{"compound": "tetragonal Pb2RuSnO6", "space_group": "I4/m, no. 87", "method": "PBE", "average volume per atom [A^3/atom]": 13.4}